Simulation summary

Compound & Symmetry & Case & observed & Functional & Remark & Result \\
\hline
monoclinic Au$_{6}$RhZr$_{2}$(001) surface & C2/m, No. 12 & film 12.5 angstroms in thickness & - & vdW-DF2 & doubtful: it includes the strain energy of another functional's geometry & surface energy σ 1.07 J/m² \\
rhombohedral Ba$_{2}$Mg$_{17}$ & R$\bar{3}$m, No. 166 & - & - & mBEEF & - & density of states within about 0.4 eV of the Fermi energy 0.483 states/eV per atom \\
tetragonal Rh$_{2}$Ti$_{2}$Y(100) surface & I4/mmm, No. 139 & film 4.2 angstroms in thickness & - & PET-OMAD-S (machine-learned potential) & - & surface energy σ 1.58 J/m² \\
monoclinic Ge$_{4}$Ru$_{2}$Y$_{3}$(010) surface & C2/m, No. 12 & film 8.6 angstroms in thickness & - & DFT-HSE06 & doubtful: it includes the strain energy of another functional's geometry & surface energy σ 1.61 J/m² \\
HMnOCl & Cmc21 & neutral O vacancy, 32-atom cell & - & DFT (LDA) & - & total spin magnetic moment of the cell 0.000 μB; maximum site-projected spin moment 4.784 μB \\
rhombohedral GdNaSe$_{2}$(11$\bar{2}$0) surface & R$\bar{3}$m, No. 166 & film 6.2 angstroms in thickness & - & DFT-PBEsol & - & CBM depth below vacuum 3.69 eV \\
trigonal BaBi$_{2}$O$_{6}$(11$\bar{2}$0) surface & P$\bar{3}$1m, No. 162 & film 11.2 angstroms in thickness & - & r2SCAN+D4 & - & surface energy σ 1.04 J/m² \\
1T-HfS2 & P-3m1 & Au substituting for Hf, 1 in 9 & HfS2 (P-3m1): band gap 1.96 eV (n-type) & DFT (LDA) & doubtful & calculated width of the largest electronic gap close to E$_{F}$ 0.332 eV \\